Simulation summary

r²SCAN gives Mo4Fe2C (molybdenum iron carbide) [Fd-3m, No. 227] a Fermi-level density of states of 0.66 per eV per atom.

r²SCAN gives Co2Ni2Cu intermetallic [P-3m1, No. 164] a G-modulus of 95.4 GPa, an E-modulus of 248 GPa, a Poisson coefficient of 0.30, a calculated density of 9.23 g/cc, a bulk modulus of elasticity of 207 GPa and a universal anisotropy factor A_U of 0.70.

r²SCAN predicts that SrPb2HgF8 (strontium lead mercury fluoride) [Pmmm, No. 47] has a shortest Hg–F distance of 2.41 Å, a shortest Sr–F distance of 2.50 Å and a shortest Pb–F distance of 2.51 Å.

r2SCAN shifted to the HSE06 gap gives aluminium orthovanadate [P2/c, No. 13] a direct absorption onset at α = 1 μm⁻¹ of 2.86 eV, a calculated absorption threshold measured from the band-gap energy of 0.06 eV, a direct absorption onset at α = 10 μm⁻¹ of 3.35 eV, a direct optical absorption coefficient α at λ = 589 nm of 0.00 per μm and an ideal PCE at 0.5 μm absorber thickness (direct transitions only) of 6.0 %.

r2SCAN+rVV10 shifted to the HSE06 gap predicts that Ca4SbBr5 [C2/m, No. 12] has a static refractive index n(0) of 2.03, an ε_inf of 4.14, a refractive index n (λ = 589 nm) of 2.26, a Δn (long-wavelength limit) of 0.066, a Δn(589 nm) of 0.403 and a direct absorption onset at α = 1 μm⁻¹ of 2.06 eV.

r²SCAN gives Pd2Pt3Zn intermetallic [Fddd, No. 70] a N(E_F) including spin-orbit coupling of 1.02 per eV per atom.

r²SCAN gives Sc2NiPt2Cu intermetallic [Ibam, No. 72] a L* (CIELAB colour) of 81, a color coordinate a* of -1, a CIELAB b* (+ yellow, − blue) of 0.00 and a CIELAB chroma C* of 1.

r2SCAN+SOC gives D022 VPd3 [I4/mmm] a magnetocrystalline anisotropy coefficient of 0.37 MJ/m³ and a MCA energy of 0.14 meV per magnetic atom.